DFT results

Formula; Symmetry; System; Method; Remark; Surface energy [J/m²]; experiment
Ti6RuFe; I4/mmm; (100) surface, 4.2 Å film; PET-OMat-S (machine-learned potential); -; 1.6; -
tetragonal Rh4MgGe6(001) surface; I-42m, tetragonal; 4.5 Å film; r²SCAN; -; 1.4; -
tetragonal Cu4Pt5(100) surface; I4/mmm, tetragonal; 8.1 Å film; r2SCAN+D3(BJ)-ATM; -; 2.1; -
hexagonal Co(10-10) surface; P6/mmm, hexagonal; 11.2 Å film; HSE06; doubtful: it includes the strain energy of another functional's geometry; 1.1; Co (Fm-3m): mean surface energy = 1.95 J/m² (solid at melting point)
orthorhombic GeO2(100) surface; Pnma, orthorhombic; 9.7 Å film; r²SCAN; -; 1.3; -
L10 RhV(110) surface; -; 9.5 Å film; vdW-DF; doubtful: it includes the strain energy of another functional's geometry; 2.4; -
orthorhombic CrV(010) surface; Cmmm, orthorhombic; 4.1 Å film; mBEEF; -; 2.9; -
tetragonal ZrMg(101) surface; P4/nmm, tetragonal; 8.7 Å film; rev-vdW-DF2; doubtful: it includes the strain energy of another functional's geometry; 1.4; -